Computed values

| Crystal | Symmetry | System | Theory | Remark | Result |
|---|---|---|---|---|---|
| amorphous InGaZnO4 (cooled at 3 K/ps) | - | O atom (bonded to 1 In and 2 Ga; to 1 In, 2 Ga and 1 Zn without the defect; 3.01 Å from the defect) at an O vacancy (charge 0; the missing O was bonded to 1 In, 1 Ga and 2 Zn; nearest metals In at 1.5 Å, Ga at 1.8 Å, Zn at 2.2 Å, Zn at 2.7 Å and Ga at 3.5 Å) | DFT-r2SCAN | not checked against measurements; a learned potential made the glass; includes a lasting rearrangement of the glass; with the core hole its sign may differ | initial-state O 1s core-level shift (CLS) from the mean O binding energy in the defect-free film 0.29 eV; ΔE_B(O 1s, initial state) with respect to the same site in the defect-free cell -0.07 eV |
| bare Co(0001) surface | - | surface Co atom (bonded to 9 Co, and to S of the adsorbate; 0.1 Å above the adsorbate-free surface's top heavy atom; one of 2 alike) beside the adsorbed product of the step EtSH → SEt* + H* (EtSH dissociates at a bond to H), areal coverage of 1.19 per square nanometer | r²SCAN ΔSCF on r²SCAN+rVV10 geometries | its lab check passed, but had no case like this; the product may have lower forms; about the mean of a spin-split line | Co 2p3/2 binding energy shift relative to the substrate peak -0.11 eV; initial-state contribution to the Co 2p3/2 core-level shift relative to the substrate peak -0.17 eV; final-state term of ΔE_B(Co 2p3/2) relative to the substrate peak 0.06 eV |
| gas-phase reaction Sr(tfac)2 → Sr(tfac) + tfac | - | tfac: trifluoroacetylacetonato | a collision-limit estimate on CCSD(T)//PBE0-D3(BJ) | not checked against measurements | log10 of an upper bound on the high-pressure rate constant in s⁻¹ at 200 °C -36.3; log10 of an upper bound on the high-pressure rate constant in s⁻¹ at 300 °C -26.4; log10 of an upper bound on the high-pressure rate constant in s⁻¹ at 400 °C -19.4 |
| diamond cubic Si | Fd-3m | Mo on Si's site, charge -1, spin 1/2, about D2d symmetry, nucleus: Si with 4 Si at 2.35 to 2.36 Å, 5.94 Å from the atom with the most spin, mean of 4 alike | DD-PBE0 on HSE06 geometries | the isotropic part lacks core polarization | A_iso(²⁹Si) -1.66 MHz; anisotropic ²⁹Si hyperfine constant b (A∥ = a + 2b) -0.41 MHz |
| the reaction AlH3(N(CH3)3)* → AlH2(N(CH3)3)* + H* on Mo(110) | - | - | rev-vdW-DF2 | this method missed its lab check; it probably has a faster way to split | reaction barrier measured from the adsorbed reactant 0.08 eV; TS energy vs. gas-phase reactant -3.46 eV |
| gas-phase reaction Ti(tBu)(NMe2)3 → Ti(NMe2)3 + tBu | - | - | PBE0-D3(BJ) | - | d(Ti-C) to the leaving ligand in the reactant 2.153 angstrom; total WMBO to the leaving ligand 0.69; relaxed force constant of the cleaved bond, before cleavage 159 N/m; QTAIM charge of the leaving ligand in the reactant -0.52 e; vertical bond dissociation energy, electronic energy only 282 kJ/mol |
| (Mg, Zr)-codoped w-AlN with Mg on 16.7% and Zr on 16.7% of cation sites | - | (0001) film, in-plane biaxial strain 0%, a single quasi-random Al₃₂Mg₈Zr₈N₄₈ configuration | r²SCAN+rVV10 | this method missed its lab check | in-plane optical dielectric constant (perpendicular to c) 4.93; extraordinary component of the high-frequency dielectric tensor, E ∥ c 5.15 |
| gaseous NbO(OMe)2 | - | name: dimethoxooxoniobium | ωB97M-V//ωB97X-D3(BJ) | - | Nb 4d character of the vertically ionized orbital 61 %; Nb 5s character of the vertically ionized orbital 25 %; O 2p character of the vertically ionized orbital 9 %; share of the vertical-ionization hole orbital not accounted for by the isolated atoms' occupied shells 5 %; rms radius of the hole orbital for vertical ionization 1.5 angstrom |
| Ru–ring bond cleavage in Ru(cyclo[CH₂CHCHCHCHCH])(CO)₃* on Ru(101̄5) to give adsorbed Ru(CO)₃ and adsorbed cyclo[CH₂CHCHCHCHCH] | - | - | harmonic transition-state theory on rev-vdW-DF2 | this method missed its lab check on barriers | 200 °C forward rate constant, log10(k/s⁻¹) 9.3; 300 °C forward rate constant, log10(k/s⁻¹) 10.0; 400 °C forward rate constant, log10(k/s⁻¹) 10.5; log10 of the reverse rate constant in s⁻¹ at 300 °C, per site at unit coverages 1.5 |
| Pt_6/GaN(101̄0) (clean surface) | - | lowest-energy structure found, unreacted with the surface | DFT-PBEsol | the same calculation in r2SCAN+rVV10 missed its lab check; a larger cell may hold a lower, longer shape | per-atom dissociation energy of the supported cluster into isolated adatoms 1.04 eV; ΔE for detaching one adatom to infinite separation on the surface 1.70 eV; energy per atom above the bulk-metal reference 1.15 eV; reaction energy for dissociation into adsorbed fragments of 4 and 2 atoms 2.37 eV; reaction energy for dissociation into adsorbed fragments of 3 and 3 atoms 2.70 eV |
| NH₃ → NH₂ + H (gas phase) | - | - | ωB97M-V//ωB97X-D3(BJ) | not checked against measurements | D_0 4.54 eV |
| polar o-ZrO₂ with 6.25% of the cations replaced by La and 1.56% of the O sites left vacant as compensation | - | (001) film, in-plane biaxial strain -1%, a single quasi-random Zr₃₀La₂O₆₃ configuration | r²SCAN+rVV10 | not checked against measurements | average low-frequency dielectric constant at constant strain 25.4; static dielectric constant perpendicular to the film plane at constant strain 28.9; tr(ε_∞)/3 5.02; static dielectric constant along the long a axis at fixed strain 21.6; clamped static relative permittivity along b 25.8; clamped static relative permittivity along the polar axis c 28.9 |
| free-standing Hf₀.₅Zr₀.₅O₂ slab (parent phase: polar orthorhombic Pca21, orientation: (101), cation layers: 8) | - | P ∥ c, alt. Hf/Zr planes, O swapped for NH on both sides, 1 per side per 37 Å² | r²SCAN+rVV10 | not checked against measurements | interlayer separation Δz between cation planes 1 and 2 (plane 1 at the positive polar surface) 1.370 angstrom; interlayer separation Δz between cation planes 2 and 3 (plane 1 at the positive polar surface) 2.030 angstrom; interlayer separation Δz between cation planes 3 and 4 (plane 1 at the positive polar surface) 1.747 angstrom; interlayer separation Δz between cation planes 4 and 5 (plane 1 at the positive polar surface) 1.848 angstrom; interlayer separation Δz between cation planes 5 and 6 (plane 1 at the positive polar surface) 1.849 angstrom; interlayer separation Δz between cation planes 6 and 7 (plane 1 at the positive polar surface) 1.910 angstrom |
| an isolated pair of neutral S and Pb atoms | - | lowest electronic state found, relative to the separate atoms | scalar-relativistic LDA | not checked against measurements | interaction potential at an internuclear distance of 0.7 Å 637.8 eV; interaction potential at an internuclear distance of 0.8 Å 385.6 eV; interaction potential at an internuclear distance of 0.9 Å 238.2 eV |
| amorphous In-Zn mixed oxide with a molar In-to-Zn ratio of 1:5 | - | O atom (bonded to 4 Zn; 3.91 Å from the defect) at an O vacancy holding one H (charge -1; as H on metal; the missing O was bonded to 1 In and 3 Zn; nearest metals Zn at 1.8 Å, Zn at 2.2 Å, In at 2.3 Å, Zn at 2.5 Å and Zn at 3.1 Å) | LAK on r²SCAN geometries | such values missed their lab check; a learned potential made the glass; it may ionize in a larger cell; metals trap two of the electrons, and in HSE06 such forms are almost never as stable as charge +1 | ¹⁷O quadrupolar coupling constant C_Q 1.23 MHz |
| amorphous In-Zn mixed oxide with a molar In-to-Zn ratio of 1:3 | - | O atom (bonded to 1 In and 4 Zn; to 1 In and 3 Zn without the defect; 3.82 Å from the defect) at interstitial H (charge -1; as a hydroxyl; nearest metals Zn at 2.3 Å, Zn at 2.4 Å, Zn at 2.5 Å, Zn at 2.7 Å and Zn at 2.9 Å) | HSE06 on r²SCAN geometries | such values missed their lab check; a learned potential made the glass; it may ionize in a larger cell; metals trap two of the electrons, and in HSE06 such forms are almost never as stable as charge +1; includes a lasting rearrangement of the glass | ¹⁷O quadrupolar coupling constant C_Q -3.16 MHz |
| Y(SH)(g) + e⁻ → Y(g) + SH⁻(g) | - | - | r²SCAN-D4//ωB97X-D3(BJ) | not checked against measurements; an atom's spin-orbit lowering may be too small | thermochemical threshold E_th(0 K) 1.41 eV |
| the reaction SiF3CH3* → CH3* + SiF3* on Si-terminated MnP-type RhSi(011) (axes b < a < c) | - | - | RPBE//rev-vdW-DF2 | the reactant is unbound in this method, so this means little | reaction barrier measured from the adsorbed reactant 1.85 eV |
| gaseous SiMe3(OCH2CF3)⁺ | - | doublet, cation of: trimethyl(2,2,2-trifluoroethoxy)silane | ωB97X-D3(BJ) | - | widest C–Si–O angle 118 degrees |
| zinc-blende Si₀.₅Ge₀.₅ | - | H interstitial (Hᵢ), ordered compound, not a random alloy, M_tot(q = 0) = 1 μB, M_tot(q = -1) = 0 μB | DFT-HSE06 | one charge is never the lowest (negative U) | trap level E_t − E_v (0/-) 0.18 eV; trap depth E_c − E_t (0/-) 0.91 eV |
| W | #229 | randomly distributed B interstitials, defect-to-lattice-site ratio 12.0:100, frozen ions, orientationally averaged | LDA + Kubo-Greenwood on PBEsol geometries | not checked against measurements; spin-orbit coupling, which is left out, would probably raise it | ρ_res 65.4 μΩ·cm; concentration-normalised residual resistivity of the defects 5.5 μΩ cm per % of sites |
| CH₃F adsorbed on the Si-terminated (101̄1) surface of hexagonal MoSi₂ | - | - | rev-vdW-DF2 | this method missed its lab check on binding energies | adsorption Gibbs free energy ΔG_ads(T, p) at T = 200 °C and p = 10 Pa, harmonic approximation 0.74 eV; adsorption Gibbs free energy ΔG_ads(T, p) at T = 300 °C and p = 10 Pa, harmonic approximation 0.93 eV; adsorption Gibbs free energy ΔG_ads(T, p) at T = 400 °C and p = 10 Pa, harmonic approximation 1.11 eV |
| alpha-quartz SiO2 | P3221 | B on Si's site next to N on O's site, charge -1, spin 1/2, about C1 symmetry, nucleus: O with 1 B at 1.47 Å and 1 Si at 1.58 Å, 2.43 Å from the atom with the most spin | DFT-HSE06 | - | site-projected net spin of p character (PAW sphere) 0.019 electrons |
| a-HfO₂ with an OH site density of 6.7 sites/nm² | - | reaction O-H* + Hf(MeCp)2Me(OMe) → O-Hf(MeCp)2Me* + MeOH (Hf(MeCp)2Me(OMe) = methoxo(methyl)bis(methylcyclopentadienyl)hafnium), surface cell area 1.19 nm² | ωB97M-V//r²SCAN+rVV10 | r2SCAN+rVV10 missed its lab check on barriers; a lower path may exist; one patch of a glass that a learned potential made | activation energy E_a referenced to the adsorbed state 0.92 eV; transition-state energy relative to the separated reactants -0.75 eV |